DFT results

Re interstitial in a-TaC, atom relaxed after insertion at the largest voids, unweighted mean over sites
functional: r2SCAN
remark: this method missed its lab check; a learned potential made the glass; the glass settled further at some sites; an estimate, as the glass settled further at some sites; other atoms move most in some hops; single hops understate the barrier to diffusion
solution energy at the transition state of the lowest-barrier hop (bulk Re reference): 1.70 eV

Au interstitial in a-Ru50Ti50, atom relaxed after insertion at the largest voids, unweighted mean over sites
functional: PBEsol on r²SCAN geometries
remark: not checked against measurements; a learned potential made the glass; other atoms move most in some hops
solution energy at the transition state of the lowest-barrier hop (bulk Au reference): 1.18 eV

Ta interstitial in a-Ta40W35Si25, atom relaxed after insertion at the largest voids, unweighted mean over sites
functional: PBEsol on r²SCAN geometries
remark: the same calculation in r2SCAN missed its lab check; a learned potential made the glass; other atoms move most in some hops; some hops don't start from their lowest state; the glass settled further at some sites; an estimate, as the glass settled further at some sites; single hops understate the barrier to diffusion
solution energy at the transition state of the lowest-barrier hop (bulk Ta reference): 2.65 eV

Ru interstitial in a-Ti37Al27C36, atom relaxed after insertion at the largest voids, unweighted mean over sites
functional: RPBE on r²SCAN geometries
remark: the same calculation in r2SCAN missed its lab check; a learned potential made the glass; the glass settled further at some sites; single hops understate the barrier to diffusion
solution energy at the transition state of the lowest-barrier hop (bulk Ru reference): 0.10 eV

P interstitial in a-Ta2N, atom relaxed after insertion at the largest voids, unweighted mean over sites
functional: r2SCAN
remark: this method missed its lab check; a learned potential made the glass; the glass settled further at some sites; other atoms move most in some hops; an estimate, as the glass settled further at some sites; single hops understate the barrier to diffusion
solution energy at the transition state of the lowest-barrier hop (bulk P reference): 0.20 eV

Au interstitial in a-TiN, atom relaxed after insertion at the largest voids, unweighted mean over sites
functional: r2SCAN
remark: this method missed its lab check; a learned potential made the glass; other atoms move most in some hops; some hops don't start from their lowest state; an estimate, as the glass settled further at some sites; the glass settled further at some sites; single hops understate the barrier to diffusion
solution energy at the transition state of the lowest-barrier hop (bulk Au reference): 4.05 eV

an extra Ga atom in amorphous WN, relaxed from the largest voids, mean over sites
functional: PBEsol on r²SCAN geometries
remark: the same calculation in r2SCAN missed its lab check; a learned potential made the glass; some hops end in hardly any well; the glass settled further at some sites; a lower path may be missing; an estimate, as the glass settled further at some sites; other atoms move most in some hops; single hops understate the barrier to diffusion
solution energy at the transition state of the lowest-barrier hop (bulk Ga reference): 2.43 eV

Rh interstitial in a-Ta2N, atom relaxed after insertion at the largest voids, unweighted mean over sites
functional: PBEsol on r²SCAN geometries
remark: the same calculation in r2SCAN missed its lab check; a learned potential made the glass; other atoms move most in some hops; an estimate, as the glass settled further at some sites; single hops understate the barrier to diffusion
solution energy at the transition state of the lowest-barrier hop (bulk Rh reference): 1.08 eV

Nb interstitial in a-Ta50Si20N30, atom relaxed after insertion at the largest voids, unweighted mean over sites
functional: r2SCAN
remark: this method missed its lab check; a learned potential made the glass; an estimate, as the glass settled further at some sites; single hops understate the barrier to diffusion
solution energy at the transition state of the lowest-barrier hop (bulk Nb reference): 1.78 eV

an extra Al atom in amorphous TaN, relaxed from the largest voids, mean over sites
functional: RPBE on r²SCAN geometries
remark: the same calculation in r2SCAN missed its lab check; a learned potential made the glass; some hops end in hardly any well; some hops don't start from their lowest state; an estimate, as the glass settled further at some sites; single hops understate the barrier to diffusion
solution energy at the transition state of the lowest-barrier hop (bulk Al reference): 1.91 eV

an extra Ge atom in amorphous TiB2, relaxed from the largest voids, mean over sites
functional: PBEsol on r²SCAN geometries
remark: the same calculation in r2SCAN missed its lab check; a learned potential made the glass; other atoms move most in some hops; the glass settled further at some sites; an estimate, as the glass settled further at some sites; some hops end in hardly any well; some hops don't start from their lowest state; single hops understate the barrier to diffusion
solution energy at the transition state of the lowest-barrier hop (bulk Ge reference): 2.69 eV